r²SCAN+rVV10//rev-vdW-DF2 predicts that CCHC adsorbed on Ni(111) (remark: the same calculation in rev-vdW-DF2 missed its lab check) has a reaction energy of formation from gaseous CH₄ and gaseous H₂ of 4.84 eV.

r²SCAN+rVV10 predicts that the etch step (*O)3Si(OH) + HF(g) → (*O)3SiF + H2O(g) (HF replacing OH) on SiO₂ (amorphous, free surface OH: 1.4 nm⁻²) (scission of the 1.62 Å bond at the Si with starting Si-O bonds of 1.62, 1.64, 1.64 and 1.66 Å, in-plane cell area 1.45 nm²) (remark: not checked against measurements; one patch of a glass that a learned potential made; one site of one small amorphous model; other bonds change too; the surface is metastable, as it has a lower form) has an overall reaction energy (isolated reactants to isolated products) of -0.42 eV, a ΔE_rxn from isolated reactants to adsorbed products (before desorption) of -0.78 eV and a desorption energy of the gas-phase product of 0.36 eV.

r2SCAN gives HfO₂:Sn (Pca2₁, Sn on 6.25% of cation sites) (stress-free, Hf₃₀Sn₂O₆₄ SQS supercell, one configuration) (remark: not checked against measurements) a bulk modulus K (VRH) of 202 GPa and a GH of 114 GPa.

RPBE on rescaled rev-vdW-DF2 geometries gives subsurface carbon occupying an interstitial position in Rh(110) (C in its lowest-energy position at depths up to 2.15 Å, 1.6 atoms nm⁻²) (remark: the same calculation in rev-vdW-DF2 missed its lab check on pure metals) a C incorporation energy referenced to gaseous CH₄ minus 2 H₂ (negative means exothermic) of 1.99 eV and an energy difference ΔE with respect to C at the surface adsorption site of 0.54 eV.

r2SCAN gives an O atom (bonded to 3 Ga; 2.60 Å from the defect) at interstitial H (charge -1; as a hydroxyl; nearest metals Zn at 2.5 Å, Ga at 2.6 Å, In at 2.7 Å, Zn at 2.8 Å and Ga at 3.0 Å) in low-density non-crystalline InGaZnO₄ (mass density 5.53 g/cm³) (remark: not checked against measurements; a learned potential made the glass; the structure isn't a minimum in HSE06; metals trap two of the electrons, and in HSE06 such forms are almost never as stable as charge +1; includes a lasting rearrangement of the glass; without the cell's charged background, about 0.2 eV higher per unit of positive charge; with the core hole its sign may differ) an initial-state O 1s binding energy relative to the average for oxygen in the defect-free film of -0.01 eV and an initial-state ΔBE(O 1s) vs. the same atom without the defect of 0.15 eV.

r2SCAN predicts that a Rh-on-Hf substitution in ordered Hf₀.₅Zr₀.₅O₂ in Pc (polar orthorhombic phase, alternating Hf/Zr (001) layers, charge state -3) has an average Bader charge of 2 O atoms 2.0 Å from the defect center of -1.22 e, an average Bader charge of 2 O atoms 2.1 Å from the defect center of -1.25 e, a Bader effective charge of an individual Zr atom at a distance of 2.7 Å from the defect center of 2.58 e, a Bader effective charge of an individual Zr atom at a distance of 2.8 Å from the defect center of 2.60 e, a Bader effective charge of an individual O atom at a distance of 2.9 Å from the defect center of -1.27 e and a Bader effective charge of an individual O atom at a distance of 3.0 Å from the defect center of -1.33 e.

PBEsol ΔSCF on r²SCAN+rVV10 geometries gives a surface Ir atom (bonded to H and 9 Ir, and to Si of the adsorbate; 1.1 Å below the adsorbate-free surface's top heavy atom; one of 3 alike) beside reacted trisilylamine (split into H4NSi3 (on Ir and O) and 5 × H (on Ir)) on Ir(111)-(2×2)-O (θ = 1/4, fcc sites) (surface coverage 0.98 nm⁻²) (remark: its lab check passed, but had no case like this; other products may be lower) an Ir 4f7/2 binding energy (referenced to the Fermi level, calibrated to one measured line) of 60.68 eV and an Ir 4f7/2 chemical shift referenced to the substrate's own Ir 4f7/2 line of -0.13 eV.

HSE06 gives an As-on-Si substitution in β-trisilicon tetranitride (total spin moment of 1 μB in the 0 charge state and 0 μB in the -1 charge state, with a metastable structure in the 0 charge state) (remark: it has rearranged away from the named sites; one charge is never the lowest (negative U); such energies were too low in their lab check) a vertical transition energy for radiative electron capture, initial charge state 0 of 3.09 eV, a vertical absorption energy for exciting an electron from the defect at charge -1 to the conduction band of 4.92 eV, a vertical transition energy for radiative hole capture, initial charge state -1 of 0.84 eV and a vertical excitation energy from the VBM to the defect level, initial charge state 0 of 2.67 eV.

ωB97M-V//ωB97X-D3(BJ) gives the gas-phase dissociation n-C3F7⁻ → CF3CF2CF⁻ + F (parent molecule: heptafluoropropyl radical) (remark: not checked against measurements) a dissociation energy at 0 K of 4.76 eV.

DD-r²SCAN predicts that an interstitial Ni atom in 4H-carborundum (total spin moment of 2 μB in the +2 charge state and 1 μB in the +1 charge state, with a metastable structure in the +1 charge state) (remark: such values missed their lab check) has a vertical transition energy for radiative electron capture, initial charge state +2 of 2.23 eV, a vertical absorption energy for exciting an electron from the defect at charge +1 to the conduction band of 3.34 eV, a vertical transition energy for radiative hole capture, initial charge state +1 of 0.16 eV and a vertical excitation energy from the VBM to the defect level, initial charge state +2 of 1.27 eV.

rev-vdW-DF2 on r²SCAN+rVV10 geometries predicts that the reaction Al-O + H2S → Al-SH + H-O of one molecule with one Al-O bond in amorphous phase of Al₂O₃ (bond selected as typical, Al–O distance 1.77 Å, first shell of 5 O for the attacked Al and 3 Al for the leaving O, Al–O–Al angles involving the bond 127°, 130°) (remark: the same calculation in r2SCAN+rVV10 missed its lab check on reaction energies; a learned potential made the glass; other bonds change too; the search is unsure in glasses with a metal; the molecule falls apart with no barrier; the attacked bond doesn't fully break; includes a lasting rearrangement of the glass) has an energy of the product minus that of the free molecule plus the empty glass of 3.85 eV.

HSE06 gives diffusion of the F(O)-Vac(O) complex in monoclinic zirconium oxide (path: the lowest for long-range travel within one plane, charge +3) (remark: the pair may not be bound; a rival form or path lies close; not checked against measurements) a lowest principal value of the elastic dipole difference, saddle point minus orientation-averaged ground state (positive = expansive) of -8.1 eV, an intermediate principal value of the saddle-point elastic dipole tensor relative to the orientation-averaged ground state (positive = expansive) of -1.6 eV and a maximum eigenvalue of the elastic dipole difference P_saddle − ⟨Pgs⟩, with ⟨ ⟩ the average over orientations (positive = expansive) of 2.8 eV.

LAK on r²SCAN geometries gives an O atom (bonded to 4 Zn at 1.87 to 2.17 Å) in a-In-Zn-O (cation ratio In:Zn = 1:3) (no defects, quench #3) (remark: such values missed their lab check; a learned potential made the glass) a ¹⁷O quadrupole coupling C_Q (eQV_zz/h) of 1.85 MHz.

a collision-limit estimate on PBE0-D3(BJ) gives the gas-phase reaction Hf(MeCp)Et3 → Hf(MeCp)Et2 + Et (remark: not checked against measurements) an upper limit of log10 k∞ (k∞ in s⁻¹) at 200 °C of -12.4, an upper limit of log10 k∞ (k∞ in s⁻¹) at 300 °C of -6.7 and an upper limit of log10 k∞ (k∞ in s⁻¹) at 400 °C of -2.8.

r²SCAN on r²SCAN+rVV10 geometries gives an N atom (in C6H16NSi; bonded to 2 C and Si) of reacted SiH3(NiPr2) (split into C6H16NSi (on Cu) and H (on Cu)) on bare Cu(111) surface (surface coverage 1.14 nm⁻²) (remark: other products may be lower) an atoms-in-molecules (AIM) charge on N in the ground state of -1.52 e, a Bader charge of N with the core hole (hole charge included) of -1.34 e and an increase in the adsorbate's Bader electron population with the core hole (an overestimate of the charge transfer) of 0.65.

ωB97M-V//ωB97X-D3(BJ) predicts that the gas-phase dissociation Ge(O)Me2⁺ → GeMe2⁺ + O (remark: not checked against measurements) has a dissociation energy at 0 K of 3.75 eV.